Computed values

Crystal  Symmetry  Case  Theory  Result
AgSn2As3  Cc, monoclinic  -  DFT (PBEsol)  a 7.336 Å; lattice parameter b 12.81 Å; c lattice constant 7.385 Å; density 5.777 g/cm^3; average distance from each atom to its closest neighbor 2.555 Å; angle β between the conventional lattice vectors a and c 109.2 degrees
Y3Zn4Al7  C2/m  Hg substituting for Zn (9-fold site), 1 in 12  HSE06 hybrid DFT  density of electronic states g(E) within roughly 0.4 eV on either side of the Fermi level 0.300 states/eV per atom
Ba2Ga4PSe7  C222, orthorhombic  small pair separation  HSE06 hybrid DFT  computed max. energy gap near EF 1.192 eV; computed energy gap between occupied and unoccupied states 0.728 eV; total spin moment per cell 2 μB; largest on-site spin moment 0.454 μB; pair binding energy (negative = bound) 0.014 eV
Pd3Cu  P63/mmc, hexagonal  -  EAM (force field)  volume per atom 14 Å3/atom
KNa2CrO4  I-42m  Ba substituting for K, 1 in 4  r2SCAN meta-GGA  density of electronic states g(E) within roughly 0.4 eV on either side of the Fermi level 0.252 states/eV per atom; spin polarization ratio near the Fermi energy 100 %; total spin moment per cell 5 μB; largest on-site spin moment 1.075 μB
InGaS2  C2/m, monoclinic  -  BEEF-vdW  ΔHf -0.6 eV atom⁻¹
Ti2CAs  R-3m, rhombohedral  (11-20) surface plane, thickness t = 9.5 Å  DFT (PBEsol)  surface energy σ 2.1 J/m²
MgAuZn2  I-4m2, tetragonal  (100) surface plane, thickness t = 12.2 Å  HSEsol+SOC  work function 4.2 eV